LAK on r2SCAN geometries predicts that an O atom (bonded to 2 In and 1 Ga; 3.17 Å from the defect) at an O vacancy (charge 0; the missing O was bonded to 2 Ga and 1 Zn; nearest metals Ga at 1.6 Å, Zn at 1.6 Å, Ga at 1.7 Å, Zn at 3.1 Å and In at 3.3 Å) in InGaZnO$_4$ (amorphous) (remark: such values missed their lab check; a learned potential made the glass) has a ¹⁷O quadrupole coupling constant (C_Q) of 4.62 MHz. DFT-r2SCAN gives an O atom (bonded to 1 In, 2 Ga and 1 Zn; to 1 In, 1 Ga and 1 Zn without the defect; 3.86 Å from the defect) at an O vacancy (charge 0; the missing O was bonded to 2 In and 1 Ga; nearest metals Ga at 1.6 Å, In at 1.7 Å, In at 2.2 Å, Zn at 2.7 Å and Ga at 2.7 Å) in amorphous InGaZnO_x (In/Ga/Zn molar ratio 1/3/2) (remark: such values missed their lab check; a learned potential made the glass; the sign means little, as η is near 1) a ¹⁷O quadrupole coupling constant (C_Q) of 3.36 MHz and a η (EFG) of 0.95. LAK on r2SCAN geometries gives an O atom (bonded to 3 In and 1 Zn; 2.99 Å from the defect) at an O vacancy (charge +2; the missing O was bonded to 2 In and 2 Zn; nearest metals Zn at 2.3 Å, In at 2.5 Å, In at 2.7 Å, Zn at 3.1 Å and Zn at 3.2 Å) in amorphous indium zinc oxide with an atomic In:Zn ratio of 1:1 (remark: such values missed their lab check; a learned potential made the glass) a ¹⁷O quadrupole coupling constant (C_Q) of -2.08 MHz. HSE06 on r2SCAN geometries gives an O atom (bonded to 3 Ga at 1.84 to 1.90 Å) (the higher in coupling of 2 such) in amorphous Ga2O3 (defect-free, quenched sample 1) (remark: such values missed their lab check; a learned potential made the glass) a ¹⁷O quadrupole coupling constant (C_Q) of 5.52 MHz. DFT-r2SCAN predicts that an O atom (bonded to 3 In and 1 Zn; 3.44 Å from the defect) at interstitial H (charge +1; as a hydroxyl; nearest metals Zn at 2.2 Å, In at 2.6 Å, In at 2.7 Å, In at 2.8 Å and In at 2.9 Å) in amorphous InGaZnO_x (In/Ga/Zn molar ratio 10/1/1) (remark: such values missed their lab check; a learned potential made the glass) has a ¹⁷O quadrupole coupling constant (C_Q) of 2.34 MHz and a η (EFG) of 0.64. HSE06 on r2SCAN geometries predicts that an O atom (bonded to 3 In and 1 Ga; 2.72 Å from the defect) at an O vacancy (charge 0; the missing O was bonded to 2 In and 2 Ga; nearest metals In at 1.9 Å, Ga at 2.2 Å, In at 2.3 Å, Ga at 2.4 Å and In at 2.9 Å) in amorphous InGaZnO_x (In/Ga/Zn molar ratio 3/2/1) (remark: such values missed their lab check; a learned potential made the glass) has a ¹⁷O quadrupole coupling constant (C_Q) of 1.69 MHz. r2SCAN with semicore states predicts that an O atom (bonded to 2 In and 2 Ga at 1.88 to 2.41 Å) in amorphous InGaZnO_x (In/Ga/Zn molar ratio 2/1/1) (no defects, quench #3) (remark: such values missed their lab check; a learned potential made the glass) has a ¹⁷O quadrupole coupling constant (C_Q) of -3.75 MHz. LAK on r2SCAN geometries predicts that an O atom (bonded to 1 Ga and 2 Zn; to 1 In, 1 Ga and 2 Zn without the defect; 2.65 Å from the defect) at interstitial H (charge -1; as a hydroxyl; nearest metals Zn at 2.4 Å, Zn at 2.4 Å, Zn at 2.6 Å, Zn at 2.7 Å and In at 2.7 Å) in amorphous InGaZnO_x (In/Ga/Zn molar ratio 1/3/6) (remark: such values missed their lab check; a learned potential made the glass; it may ionize in a larger cell; metals trap two of the electrons, and in HSE06 such forms are almost never as stable as charge +1) has a ¹⁷O quadrupole coupling constant (C_Q) of 2.88 MHz. HSE06 on r2SCAN geometries predicts that an O atom (bonded to 2 Ga and 1 Zn; 3.05 Å from the defect) at an O vacancy holding two H (charge +2; as one H on metal and a hydroxyl; the missing O was bonded to 3 Ga; nearest metals Ga at 1.6 Å, Ga at 2.0 Å, Ga at 2.3 Å, Zn at 3.1 Å and Ga at 3.2 Å) in amorphous Ga-Zn oxide (Ga:Zn = 2:1) (remark: such values missed their lab check; a learned potential made the glass) has a ¹⁷O quadrupole coupling constant (C_Q) of 4.84 MHz. DFT-r2SCAN gives an O atom (bonded to 3 In and 1 Zn; 2.83 Å from the defect) at interstitial H (charge -1; as a hydroxyl; nearest metals Zn at 2.4 Å, In at 2.6 Å, In at 2.6 Å, In at 3.0 Å and In at 3.0 Å) in amorphous InGaZnO_x (In/Ga/Zn molar ratio 4/2/3) (remark: such values missed their lab check; a learned potential made the glass; it may ionize in a larger cell; metals trap two of the electrons, and in HSE06 such forms are almost never as stable as charge +1; includes a lasting rearrangement of the glass) a ¹⁷O quadrupole coupling constant (C_Q) of -4.62 MHz and a η (EFG) of 0.63. HSE06 on r2SCAN geometries gives an O atom (bonded to 4 In; 2.97 Å from the defect) at an O vacancy (charge 0; the missing O was bonded to 1 In and 2 Ga; nearest metals Ga at 2.0 Å, In at 2.0 Å, Ga at 2.7 Å, Ga at 3.2 Å and In at 3.5 Å) in amorphous indium gallium oxide with an atomic In:Ga ratio of 3:1 (remark: such values missed their lab check; a learned potential made the glass) a ¹⁷O quadrupole coupling constant (C_Q) of 3.30 MHz. LAK on r2SCAN geometries gives an O atom (bonded to 3 In and 1 Zn; 3.70 Å from the defect) at interstitial H (charge +1; as a hydroxyl; nearest metals In at 2.5 Å, In at 2.5 Å, In at 3.0 Å, In at 3.0 Å and In at 3.0 Å) in amorphous InGaZnO_x (In/Ga/Zn molar ratio 5/1/3) (remark: such values missed their lab check; a learned potential made the glass) a ¹⁷O quadrupole coupling constant (C_Q) of -1.15 MHz. HSE06 on r2SCAN geometries gives an O atom (neighbours Ga at 1.78 Å (which has 4 O), Ga at 1.79 Å (5 O); 2.93 Å from the defect) at an O vacancy (charge 0; the missing O was bonded to 3 Ga; nearest metals Ga at 1.4 Å, Ga at 1.5 Å, Ga at 2.1 Å, Ga at 3.2 Å and Ga at 3.3 Å) in amorphous gallium zinc oxide with an atomic Ga:Zn ratio of 5:1 (remark: such values missed their lab check; a learned potential made the glass) a ¹⁷O quadrupole coupling constant (C_Q) of 5.77 MHz and a η (EFG) of 0.82. LAK on r2SCAN geometries gives an O atom (neighbours In at 2.10 Å (which has 5 O), In at 2.10 Å (5 O), In at 2.10 Å (5 O); 3.16 Å from the defect) at an O vacancy (charge +2; the missing O was bonded to 3 In; nearest metals In at 2.1 Å, In at 2.1 Å, In at 2.3 Å, In at 3.5 Å and In at 3.6 Å) in amorphous In2O3 (remark: such values missed their lab check; a learned potential made the glass; includes a lasting rearrangement of the glass) a ¹⁷O quadrupole coupling constant (C_Q) of 5.74 MHz and a η (EFG) of 0.27. HSE06 on r2SCAN geometries gives an O atom (bonded to 3 In; to 2 In and 1 Ga without the defect; 1.81 Å from the defect) at an O vacancy (charge +2; the missing O was bonded to 4 In; nearest metals In at 2.0 Å, In at 2.2 Å, In at 2.5 Å, Ga at 3.2 Å and In at 3.5 Å) in amorphous indium gallium oxide with an atomic In:Ga ratio of 1:2 (remark: such values missed their lab check; a learned potential made the glass; includes a lasting rearrangement of the glass) a ¹⁷O quadrupole coupling constant (C_Q) of 3.32 MHz. HSE06 on r2SCAN geometries gives an O atom (bonded to 4 Zn at 1.88 to 2.14 Å) in amorphous gallium zinc oxide with an atomic Ga:Zn ratio of 1:5 (no defects, quench #1) (remark: such values missed their lab check; a learned potential made the glass) a ¹⁷O quadrupole coupling constant (C_Q) of 2.54 MHz. DFT-r2SCAN predicts that an O atom (of a hydroxyl; neighbours In at 2.17 Å (which has 5 O), Zn at 2.26 Å (6 O), In at 2.27 Å (5 O); H at 0.971 Å; 0.97 Å from the defect) at interstitial H (charge +1; as a hydroxyl; nearest metals In at 2.5 Å, In at 2.6 Å, Zn at 2.7 Å, In at 2.8 Å and Zn at 2.8 Å) in amorphous InGaZnO_x (In/Ga/Zn molar ratio 1/1/2) (remark: such values missed their lab check; a learned potential made the glass) has a ¹⁷O quadrupole coupling constant (C_Q) of -6.44 MHz and a η (EFG) of 0.23. LAK on r2SCAN geometries gives an O atom (bonded to 2 Ga and 1 Zn at 1.82 to 2.00 Å) in amorphous InGaZnO_x (In/Ga/Zn molar ratio 2/3/1) (no defects, quench #2) (remark: such values missed their lab check; a learned potential made the glass) a ¹⁷O quadrupole coupling constant (C_Q) of 6.04 MHz. DFT-r2SCAN gives an O atom (bonded to 2 In and 2 Ga at 1.92 to 2.28 Å) in amorphous indium gallium oxide with an atomic In:Ga ratio of 1:1 (no defects, quench #1) (remark: such values missed their lab check; a learned potential made the glass) a ¹⁷O quadrupole coupling constant (C_Q) of -2.63 MHz and a η (EFG) of 0.81. DFT-r2SCAN predicts that an O atom (bonded to 1 In and 2 Ga; 3.14 Å from the defect) at an O vacancy holding one H (charge +1; as H on metal; the missing O was bonded to 2 In and 1 Ga; nearest metals Ga at 1.9 Å, In at 2.0 Å, In at 2.1 Å, Ga at 3.4 Å and In at 3.6 Å) in amorphous indium gallium oxide with an atomic In:Ga ratio of 2:1 (remark: such values missed their lab check; a learned potential made the glass) has a ¹⁷O quadrupole coupling constant (C_Q) of 5.67 MHz and a η (EFG) of 0.16. DFT-r2SCAN predicts that an O atom (bonded to 2 In and 2 Zn; 3.33 Å from the defect) at an O vacancy holding one H (charge -1; as H on metal; the missing O was bonded to 4 Zn; nearest metals Zn at 1.3 Å, Zn at 1.7 Å, Zn at 1.7 Å, Zn at 2.8 Å and In at 3.3 Å) in amorphous indium zinc oxide with an atomic In:Zn ratio of 1:3 (remark: such values missed their lab check; a learned potential made the glass; it may ionize in a larger cell; metals trap two of the electrons, and in HSE06 such forms are almost never as stable as charge +1; includes a lasting rearrangement of the glass) has a ¹⁷O quadrupole coupling constant (C_Q) of 1.99 MHz and a η (EFG) of 0.68. r2SCAN with semicore states gives an O atom (bonded to 2 Ga and 1 Zn at 1.81 to 2.08 Å) in amorphous InGaZnO_x (In/Ga/Zn molar ratio 2/2/1) (no defects, quench #6) (remark: such values missed their lab check; a learned potential made the glass) a ¹⁷O quadrupole coupling constant (C_Q) of 4.90 MHz. DFT-r2SCAN predicts that an O atom (bonded to 4 In; 3.00 Å from the defect) at interstitial H (charge -1; as a hydroxyl; nearest metals In at 2.5 Å, Zn at 2.6 Å, In at 2.7 Å, In at 2.7 Å and In at 3.0 Å) in amorphous In-Ga-Zn oxide (In:Ga:Zn = 4:1:1) (remark: such values missed their lab check; a learned potential made the glass; it may ionize in a larger cell; metals trap two of the electrons, and in HSE06 such forms are almost never as stable as charge +1) has a ¹⁷O quadrupole coupling constant (C_Q) of 3.01 MHz and a η (EFG) of 0.20. LAK on r2SCAN geometries gives an O atom (bonded to 2 Ga and 2 Zn at 1.87 to 2.32 Å) in amorphous InGaZnO_x (In/Ga/Zn molar ratio 1/1/4) (no defects, quench #4) (remark: such values missed their lab check; a learned potential made the glass; the sign means little, as η is near 1) a ¹⁷O quadrupole coupling constant (C_Q) of -3.33 MHz.